crystal; symmetry; functional; remark; result
Pd5AlI2; I4/mmm; r²SCAN; -; formation energy -0.44 eV per atom
Tb4As2Se3; Cm; r2SCAN+rVV10; 4f levels left out; theoretical band gap 0.40 eV
IrIn3; Cmcm; r²SCAN; -; "density 10.66 g/cm³; energy above competing phases 26 meV/atom; cohesive energy 3.82 eV/atom; states at Fermi level 0.34 per eV per atom"
CaNi5Pt42; P-6m2; r²SCAN; -; formation energy -0.09 eV per atom
BaGa2Te4; I422; QSGW with the vertex; -; "band gap by QSGW with the vertex 1.84 eV; least direct gap by QSGW with the vertex 2.25 eV"
Ra3Sn2Te6; R-3c; HSE06; -; "theoretical least direct gap 1.83 eV; theoretical band gap with spin-orbit coupling 1.48 eV; density 5.64 g/cm³; energy above competing phases 38 meV/atom"
InCrNbO7; P3; r2SCAN+rVV10; -; magnetic moment 0.00 μB per atom
Hf8O15F2; P-1; r²SCAN; -; "shear modulus 95 GPa; Young's modulus 240 GPa"
Sr2NiO4; Pbam; r²SCAN; -; bulk modulus 105 GPa
Na3MnO4; Pmn21; r²SCAN; -; volume 14.5 Å³ per atom
Sc3Ni2Zn; Fd-3m; r²SCAN; -; formation energy -0.39 eV per atom
Mg2Pt3O6(OH)4; R-3; HSE06; -; theoretical least direct gap 3.63 eV